Calculated properties

Ni₃Hf in #166 / r2SCAN+rVV10 / DOS near E_F (about ±0.4 eV): 0.251 states/eV per atom
dinickel germanide in #194, Al-on-Ge substitution, sublattice concentration 1/12 / PBEsol / DOS near E_F (about ±0.4 eV): 0.560 states/eV per atom
Hf₂TiSi₆ in #21, neutral Hf monovacancy, supercell of 36 atoms / PBEsol / DOS near E_F (about ±0.4 eV): 0.435 states/eV per atom
HfNbSe4, sheet / PBEsol / DOS near E_F (about ±0.4 eV): 0.434 states/eV per atom
AlRu₂Nb in #123 / RPBE / DOS near E_F (about ±0.4 eV): 0.337 states/eV per atom
Mo₃W₂Si₃ in #72 / PBE / DOS near E_F (about ±0.4 eV): 0.595 states/eV per atom
NbTa₂C₃ in #164, neutral Nb antisite on the Ta site, supercell of 24 atoms / revTPSS / DOS near E_F (about ±0.4 eV): 0.319 states/eV per atom
shandite Rh3Sn2S2 in R-3m, P substituting for S, 1 in 8 / r2SCAN (remark: doubtful) / DOS near E_F (about ±0.4 eV): 0.400 states/eV per atom